According to vdW-DF, AlGa2P2N (space group Cm) has a computed smallest valence-to-conduction band gap at the same k-point of 0.463 eV.